Simulation summary

According to r2SCAN+rVV10, Ti-doped polar orthorhombic ZrO$_{2}$ (Pca2₁) with Ti on 6.25% of cation sites (film orientation (111), biaxial strain +1%, one Zr$_{30}$Ti$_{2}$O$_{64}$ SQS, switching path: uniform, polar ↔ spacer layer swap) has a volume per cation site (at the transition state) of 33.94 Å³ and a computed band gap (at the transition state) of 3.65 eV. At the transition-state theory on rev-vdW-DF2//r2SCAN+rVV10 level, the reaction O-SiMe3* + H2O → O-H* + SiMe3(OH) (inhibitor's displacement; following O-H* + SiMe3(NMe2) → O-SiMe3* + HNMe2; the grafted Si is bonded to one O of the surface) on silanol-terminated SiO$_{2}$(101) in the α-cristobalite structure, α$_{OH}$ = 4.9 OH/nm² (single silanols only) (1.63 nm² slab cell) (remark: not checked against measurements) shows a log10 of the rate of crossing the barrier in s⁻¹ (from the gas at 1 Torr, per free site, 100 °C) of -13.0, a log10 of the rate of crossing the barrier in s⁻¹ (from the gas at 1 Torr, per free site, 200 °C) of -10.0, a log10 of the rate of crossing the barrier in s⁻¹ (from the gas at 1 Torr, per free site, 300 °C) of -8.0, a log10 of the rate of crossing the barrier in s⁻¹ (from the gas at 1 Torr, per free site, 400 °C) of -6.6, a log10 of the rate constant of crossing the barrier in s⁻¹ (from the adsorbed state, 100 °C) of -9.7 and a log10 of the rate constant of crossing the barrier in s⁻¹ (from the adsorbed state, 200 °C) of -5.2. According to BEEF-vdW on rescaled rev-vdW-DF2 geometries, a single Si dopant replacing a host atom 3.6 Å under the Cu(100) surface (remark: the same calculation in rev-vdW-DF2 missed its lab check on pure metals) has a substitution energy (Si taken from solid Si, Cu returned to solid Cu) of -0.20 eV and a segregation energy (from the like site 5.4 Å deep, negative if this site is favored) of 0.00 eV. According to r2SCAN-D4//ωB97X-D3(BJ), the gas-phase dissociative electron attachment e⁻ + SnCl3(OEt) → SnCl2(OEt)⁻ + Cl (remark: not checked against measurements) has a thermochemical threshold energy at 0 K of -0.17 eV. According to PBEsol at r2SCAN's lattice, the hydrogen interstitial in β-silicon nitride (space group P6$_{3}$/m) (charge -1, Cs symmetry, local vibrational mode: the 3rd highest of 3, a bend or wag of H across its bonds to Si and Si) has a harmonic wavenumber of 1393 cm-1. According to B2GP-PLYP-D3(BJ)//ωB97X-D3(BJ), gaseous Fe(allyl) (name: (allyl)iron) (remark: not checked against measurements; a ground state's spin is unsure; an electronic state is unsure) has an adiabatic electron affinity of 0.54 eV. According to ωB97M-V//ωB97X-D3(BJ), gaseous dmp⁻ (anion of: 3-dimethylaminopropyl radical) has a ground-state spin multiplicity of 1. According to r2SCAN meta-GGA, an In atom (neighbours O at 2.13, 2.16, 2.18, 2.20, 2.24 and 2.42 Å; nearest metal Zn at 3.27 Å; 3.95 Å from the defect) at an O vacancy holding one H (charge 0; as H on metal; the missing O was bonded to 2 In and 1 Ga; nearest metals Ga at 1.7 Å, In at 2.6 Å, Ga at 2.9 Å, Zn at 3.2 Å and Ga at 3.5 Å) in low-density amorphous InGaZnO$_{4}$ (5.53 g/cm³) (remark: a learned potential made the glass; it may ionize in a larger cell; this form is never the stable one in HSE06) has a net s spin on the atom (in its PAW sphere) of 0.005 electrons, a net p spin on the atom (in its PAW sphere) of 0.001 electrons and a net d spin on the atom (in its PAW sphere) of 0.000 electrons. At the LAK on r2SCAN geometries level, an O atom (of a hydroxyl; neighbours Ga at 1.97 Å (which has 5 O), Zn at 2.04 Å (5 O); H at 0.974 Å; 0.97 Å from the defect) at interstitial H (charge -1; as a hydroxyl; nearest metals Ga at 2.4 Å, Zn at 2.4 Å, Ga at 2.7 Å, Ga at 2.8 Å and Ga at 2.8 Å) in non-crystalline Ga-Zn oxide of metal composition Ga:Zn = 1:1 (remark: such values missed their lab check; a learned potential made the glass; metals trap two of the electrons, and in HSE06 such forms are almost never as stable as charge +1; includes a lasting rearrangement of the glass) shows a quadrupole coupling C_Q of ¹⁷O of 6.65 MHz and a field-gradient asymmetry η of 0.74. At the harmonic transition-state theory on r2SCAN+rVV10//rev-vdW-DF2 level, the reaction of adsorbed cyclo[CH(O)CH$_{2}$CHCHCHCH] with adsorbed O to adsorbed cyclo[CCHCH$_{2}$CH(O)CHCH] and OH on Ru(10-15) (remark: the same calculation in rev-vdW-DF2 missed its lab check on barriers) shows a log10 of the forward rate constant in s⁻¹ (200 °C, per site at unit coverages) of -0.7, a log10 of the forward rate constant in s⁻¹ (300 °C, per site at unit coverages) of 1.6, a log10 of the forward rate constant in s⁻¹ (400 °C, per site at unit coverages) of 3.3 and a log10 of the backward rate constant in s⁻¹ (300 °C, per site at unit coverages) of 4.7. At the RPBE ΔSCF on r2SCAN+rVV10 geometries level, a surface Ru atom (bonded to H, 6 Al and 4 Ru, and to S of the adsorbate; 0.2 Å above the adsorbate-free surface's top heavy atom) beside reacted BuSH (split into C4H9S (on Ru) and H (on Ru)) on pristine RuAl(110) (areal coverage of 1.00 per square nanometer) (remark: its lab check passed, but had no case like this; its calibration, in a metal, may not carry over; other products may be lower) shows a core-level Ru 3d5/2 binding energy (from the Fermi level, calibrated to one measured line) of 279.11 eV. According to r2SCAN+rVV10, a 5-layer stack of MoS2 in AbA CaC BcB CbC BaB stacking (bottom-up stacking notation, uppercase anions) (remark: not checked against measurements) has a mean electrostatic potential at layer 5's atoms minus layer 4's (from the bottom) of -61.5 mV and an electron transfer upward from layer 4 to layer 5 of 1.78 ×10¹² cm⁻². At the optB88-vdW//rev-vdW-DF2 level, the reaction CH4* → CH3* + H* on Rh(111) precovered with 4.0 CH per nm² (1.01 nm² cell) (remark: not checked against measurements) shows a reaction energy (each species adsorbed separately) of 0.18 eV. At the harmonic transition-state theory on optB88-vdW//rev-vdW-DF2 level, the formation of SiH$_{3}$SiH$_{2}$SiH$_{2}$* and HCl* from Si$_{3}$H$_{8}$* and Cl* on the Si-terminated (021) surface of C49-TiSi$_{2}$ (lattice constants a < c < b) (remark: the same calculation in rev-vdW-DF2 missed its lab check on barriers) shows a log10 of the backward rate constant in s⁻¹ (300 °C, per site at unit coverages) of 3.6. According to ωB97M-V//ωB97X-D3(BJ), the gas-phase dissociative electron attachment e⁻ + BCl(NH2) → BCl⁻ + NH2 (remark: not checked against measurements) has a thermochemical threshold energy at 0 K of 4.11 eV. According to PBEsol ΔSCF on r2SCAN+rVV10 geometries, a surface O atom (bonded to 2 Hf, and to Hf of the adsorbate; 0.6 Å below the adsorbate-free surface's top heavy atom) beside intact adsorbed HfI4 on hydroxylated monoclinic HfO$_{2}$ (-111) facet with 2.3 terminal OH and 2.3 μ-OH groups per nm² (areal coverage of 0.76 per square nanometer) (remark: its lab check passed, but had no case like this; at best metastable, as a reacted form is lower; a bond of the surface opens) has a core-level O 1s binding energy (from the vacuum level of the adsorbate-free surface, calibrated to one measured line) of 535.94 eV and a core-level O 1s binding-energy shift (relative to the substrate's own line) of 0.59 eV.